| Formula | Symmetry | Case | Functional | Remark | Result |
|---|---|---|---|---|---|
| galena (PbS) | Fm-3m | Pd on Pb's site, in the growth that favours it most, with chemical potentials relative to the elements of -0.25 eV for Pd and -0.64 eV for Pb | r2SCAN+rVV10 with HSE06 band edges | not checked against measurements | charge-state +2 formation energy (EF at the VB maximum) 2.50 eV; charge-state 0 formation energy (EF at the VB maximum) 1.51 eV; charge-state -1 formation energy (EF at the VB maximum) 1.98 eV; charge-state -2 formation energy (EF at the VB maximum) 2.11 eV; energy of defect formation with the Fermi level at the gap centre 1.30 eV |
| Aurivillius-phase SrBi2Ta2O9 | Cmc21, orthorhombic | C incorporated on the O sublattice, substitutional 8b site bonded to 1 Ta, mean bond length at the site 1.89 Å, chemical-potential limit that minimises the formation energy, μ_C − μ_C(elemental) = -0.5 eV, μ_O − μ_O(elemental) = -2.25 eV | r2SCAN with HSE06 band edges | an unsure finite-size correction; a lower state may be missing; not checked against measurements | charge-state +6 formation energy (EF at the VB maximum) -13.40 eV; energy of defect formation with the Fermi level at the gap centre -2.10 eV |
| ordered Mg0.5Zn0.5O | Pmc21, orthorhombic | interstitial Cu, ordered alloy, at the chemical-potential limit that minimizes the defect formation energy, μ_Cu = 0 eV referenced to the element | r2SCAN with HSE06 band edges | a lower state may be missing; an unsure finite-size correction; not checked against measurements | charge-state +2 formation energy (EF at the VB maximum) -0.68 eV |
| zinc-blende ZnSe | F-43m | Cd on Zn's site, in the growth that favours it most, with chemical potentials relative to the elements of -1.53 eV for Cd and -1.7 eV for Zn | r2SCAN with HSE06 band edges | not checked against measurements | charge-state 0 formation energy (EF at the VB maximum) 0.14 eV; energy of defect formation with the Fermi level at the gap centre 0.14 eV |